First-principles data

With r2SCAN+rVV10, we obtain for C2H12Cl6N6Sn (space group No. 15) a theoretical direct gap E_g^dir of 3.19 eV and a theoretical SOC-corrected band gap of 3.15 eV.
Calculations on the gold tin telluride Au2SnTe3 (space group No. 44) with r2SCAN+rVV10 yield a maximum ρλ over the transport axes of 138 ×10⁻¹⁶ Ω m².
With DFT (r2SCAN), we obtain for LiScPtIn intermetallic (space group No. 216) a L* of 75, a color coordinate a* of -3, a CIE 1976 b* coordinate of 5 and a chroma (C*_ab) of 6.
Calculations on the magnesium platinum antimonide Mg2Pt5Sb (space group No. 55) with DFT (r2SCAN) yield a real part of the dielectric function at 633 nm of -11 and an imaginary relative permittivity (2nk) at 633 nm of 36.
Calculations on ZrTaRu2 intermetallic (space group No. 123) with DFT (r2SCAN) yield an absorption cross section per unit volume of a small sphere in water from 400 to 700 nm of 8.6 μm²/μm³ and an absorption cross section per unit volume of a small sphere in water from 700 to 1350 nm of 6.4 μm²/μm³.
Calculations on the zirconium nickel phosphide ZrNi2P2 (space group No. 164) with DFT (r2SCAN) yield an average spin moment per Ni atom including induced moments of 0.24 Bohr magnetons.
With DFT (r2SCAN), we obtain for Sn5As4Se (space group C2/m) a number of 5s electrons per tin atom in filled states of 1.6, a centroid of the occupied Sn 5s PDOS (E_F = 0) of -6.70 eV, a number of 5p electrons per tin atom in filled states of 2.0, a number of 4s electrons per arsenic atom in filled states of 1.7, a centroid of the occupied As 4s PDOS (E_F = 0) of -10.91 eV and a number of 4p electrons per arsenic atom in filled states of 3.6.
Calculations on Li2CeYSe4 (space group P2/m) with DFT (r2SCAN) yield an energy separation to the next valence band of the same spin of 1.35 eV and an energy spacing ΔE between the α- and β-spin valence-band tops of 1.38 eV.
Calculations on the francium mercury fluoride FrHgF5 (space group No. 74) with DFT (r2SCAN) yield a mean atomic volume of 21.4 Å3/atom.
With DFT (r2SCAN), we obtain for MnFe3Rh4 (space group P4/mmm) an unscreened Drude plasma energy of 4.96 eV, a solar energy absorption of an opaque layer of 42 %, a luminous transmittance of a 10 nm thick film of 13 %, a hyperbolic window width of 0.00 eV and an average imaginary part of the interband relative permittivity (800–2500 nm) of 19.
Calculations on CmVS3 (space group No. 62) with r2SCAN shifted to the HSE06 gap yield a theoretical E_onset − E_g of 0.03 eV, an E_onset (direct absorption, α = 10/μm) of 1.47 eV, an α_direct at λ = 589 nm of 6.8 per μm and an ideal solar conversion efficiency of a 0.5 micron thick PV cell without phonon-assisted absorption of 27.2 %.
Calculations on the calcium nickel copper germanide Ca2Ni3CuGe4 (space group No. 115) with DFT (r2SCAN) yield a maximum ρλ over the transport axes of 21.9 ×10⁻¹⁶ Ω m².
With DFT (r2SCAN), we obtain for CaCu2GaSi (space group Imm2) an absorptive part of the interband relative permittivity at 3 eV of 12 and an absorptive part of the interband relative permittivity at 5 eV of 6.6.
Calculations on Sr2IrPdN (space group P4/mmm) with DFT (r2SCAN) yield a number of 5d electrons per iridium atom in filled states of 7.7, a centroid of the occupied Ir 5d PDOS (E_F = 0) of -2.77 eV, a number of 4d electrons per palladium atom in filled states of 9.7, a centroid of the occupied Pd 4d PDOS (E_F = 0) of -1.88 eV, a number of 2p electrons per nitrogen atom in filled states of 4.3 and a centroid of the occupied N 2p PDOS (E_F = 0) of -5.02 eV.
Calculations on Sr2Au3Zn4In intermetallic (space group No. 115) with DFT (r2SCAN) yield an unscreened Drude plasma energy of 5.14 eV, a minimum unscreened ħω_p over polarizations of 3.24 eV, a position of the lowest plasmon resonance of 9.89 eV, a −Re(ε)/Im(ε) at a wavelength of 633 nm of 1.0, a solar energy absorption of an opaque layer of 28 % and a luminous transmittance of a 10 nm thick film of 30 %.
With DFT (r2SCAN), we obtain for the 57Fe Mössbauer resonance in ordered FeAs0.5P1.5 (space group No. 6) an average isomer shift relative to α-Fe of 0.09 mm/s.